Computed values

According to r2SCAN+rVV10, hydroxylated α-Al2O3(1-102), with 4.1 terminal OH and 4.1 bridging OH per nm², after adsorbing 0.8 HCl per nm² (1.22 nm² supercell) (remark: the starting surface has a lower form) has a highest occupied energy level in the top half of the slab with respect to vacuum of -6.67 eV and an E_LUMO − E_vac for the upper half of the slab of -1.34 eV.
According to r2SCAN+rVV10, a rearranged form of bare β-Si3N4(0001), after adsorbing 4.0 Cl per nm² (1.50 nm² cell) (remark: a rebuilt layer, which a real surface needn't reach) has a highest occupied energy level in the top half of the slab with respect to vacuum of -5.98 eV and an E_LUMO − E_vac for the upper half of the slab of -4.63 eV.
At the HSE06//r2SCAN+rVV10 level, the clean hexagonal La2O3(0001) surface after substitution of 1.7 O nm⁻² by 2 Cl each (1.20 nm² supercell) shows a highest occupied energy level in the top half of the slab with respect to vacuum of -7.37 eV and an E_LUMO − E_vac for the upper half of the slab of -2.31 eV.
According to r2SCAN+rVV10, the pristine monoclinic WO3(001) slab after swapping 3.7 O atoms per nm² for 2 F atoms each (1.08 nm² supercell) (remark: a rebuilt layer, which a real surface needn't reach) has a highest occupied energy level in the top half of the slab with respect to vacuum of -9.51 eV and an E_LUMO − E_vac for the upper half of the slab of -7.15 eV.